Task: estimate the HSE06 result for NbTl₂F₄ [Fmmm, orthorhombic].
Answer: computed bandgap 0.00 eV

Task: estimate the r²SCAN result for SrBiO₂Br [P2₁/m, monoclinic].
Answer: computed bandgap 3.98 eV

Q: What does r²SCAN+rVV10 give for Au₅In₂Sb₂ [P3̄m1, trigonal]?
A: The computed bandgap is 0.00 eV.

Task: estimate the BLYP result for the SrIrNiSb₂ (100) surface [P4/nmm, tetragonal] (13.6 Å film).
Answer: computed bandgap 0.00 eV